Crystal, System, Method, Remark, Result
Si dangling bond with two Si and one O back bonds near the Si(001)/SiO₂ interface, "1.2 Å into the Si from interface 1, total charge 0, reaction: Si• + H2O → Si-OH + H", r2SCAN meta-GGA, "one path at one site in one model; the released atom ends up bonded, not free; an end point may not be fully relaxed; more than one step, with one saddle converged; not checked against measurements", energy at the top of the minimum-energy path relative to the unreacted neutral dangling bond and isolated H₂O 0.23 eV
a Si dangling bond (backed by two Ge and one O) near the interface of HfO2/SiO2 on Si0.75Ge0.25(001) strained to Si, "0.4 Å into the Si0.75Ge0.25 from interface 4, the lower (001) face of Si0.75Ge0.25 against SiO2, total charge 0, reaction: Si• + H2O → Si-OH + H", LC-ωPBE, "one path at one site in one model; the released atom ends up bonded, not free; more than one step, with one saddle converged; not checked against measurements", energy at the top of the minimum-energy path relative to the unreacted neutral dangling bond and isolated H₂O 0.71 eV
"As dangling bond with one As, one Ga and one In back-bond near the Al₂O₃/As-terminated In₀.₅Ga₀.₅As(001) interface", "1.4 Å into the In0.5Ga0.5As from interface 2, the lower As-terminated (001) face of In0.5Ga0.5As against Al2O3, total charge 0, reaction: among the atoms of As• + H2O, a step that breaks O-H and forms As-H", HSE06 hybrid DFT, one path at one site in one model; a more direct path may be much lower; not checked against measurements, energy at the top of the minimum-energy path relative to the unreacted neutral dangling bond and isolated H₂O -0.47 eV
"near-interface Si dangling bond backed by three O, SiO₂ on Si₀.₅Ge₀.₅(001) strained to Si", "3.6 Å into the amorphous SiO2 from interface 2, total charge 0, reaction: Si• + H2O → Si-OH + H", r2SCAN+rVV10, one path at one site in one model; an end point may not be fully relaxed; not checked against measurements, energy at the top of the minimum-energy path relative to the unreacted neutral dangling bond and isolated H₂O -0.08 eV; energy of the reaction-path end point relative to the neutral dangling bond and H₂O at infinite separation -0.84 eV
a Ga dangling bond (backed by three N) near the interface of Al2O3 on Al0.25Ga0.75N(0001), "0.9 Å into the Al0.25Ga0.75N from interface 1, the Ga face, (0001), of Al0.25Ga0.75N against Al2O3, total charge 0, reaction: Ga• + H2O → Ga-OH + H", LC-ωPBE, "one path at one site in one model; the released atom ends up bonded, not free; not checked against measurements", energy at the top of the minimum-energy path relative to the unreacted neutral dangling bond and isolated H₂O 1.55 eV; energy of the reaction-path end point relative to the neutral dangling bond and H₂O at infinite separation 0.99 eV
•Si≡SiO2 dangling-bond center close to the interface between SiO₂ and (110)-oriented Si₀.₇₅Ge₀.₂₅ biaxially strained to Si, "1.4 Å into the amorphous SiO2 from interface 1, total charge 0, reaction: Si• + H2O → Si-OH + H", HISS, "one path at one site in one model; the released atom ends up bonded, not free; an end point may not be fully relaxed; more than one step, with one saddle converged; not checked against measurements", energy at the top of the minimum-energy path relative to the unreacted neutral dangling bond and isolated H₂O 0.43 eV
Si4O5N2 on Si(001), "Si dangling bond (backed by three Si, a model of the Pb1 centre) near the interface, 1.0 Å into the Si from interface 2, total charge 0, reaction: Si• + H2O → Si-OH + H", HSE06 hybrid DFT, "one path at one site in one model; the bonds that change differ from those named; the released atom ends up bonded, not free; not checked against measurements", energy at the top of the minimum-energy path relative to the unreacted neutral dangling bond and isolated H₂O 1.28 eV; energy of the reaction-path end point relative to the neutral dangling bond and H₂O at infinite separation 0.81 eV
Ga dangling bond (two As and one O neighbours) near the interface of Al₂O₃ on Ga-terminated GaAs(001), "0.5 Å into the GaAs from interface 2, the lower cation-terminated (001) face of GaAs against Al2O3, total charge 0, reaction: Ga• + H2O → Ga-OH + H", HISS, "one path at one site in one model; the released atom ends up bonded, not free; not checked against measurements", energy at the top of the minimum-energy path relative to the unreacted neutral dangling bond and isolated H₂O 0.69 eV
"near-interface Si dangling bond backed by three Si, HfO₂ on Si(001)", "0.7 Å into the Si from interface 2, the lower (001) face of Si against HfO2, total charge 0, reaction: Si• + H2O → Si-OH + H", HSE06 hybrid DFT, "one path at one site in one model; the released atom ends up bonded, not free; an end point may not be fully relaxed; more than one step, with one saddle converged; not checked against measurements", energy at the top of the minimum-energy path relative to the unreacted neutral dangling bond and isolated H₂O -0.25 eV
a Si dangling bond (backed by two C and one N) near the interface of nitrided SiO2 on 4H-SiC(11-20), "0.6 Å into the 4H-SiC from interface 2, total charge 0, reaction: Si• + H2O → Si-OH + H", r2SCAN+rVV10, one path at one site in one model; the bonds that change differ from those named; an end point may not be fully relaxed; not checked against measurements, energy at the top of the minimum-energy path relative to the unreacted neutral dangling bond and isolated H₂O 0.42 eV; energy of the reaction-path end point relative to the neutral dangling bond and H₂O at infinite separation -0.37 eV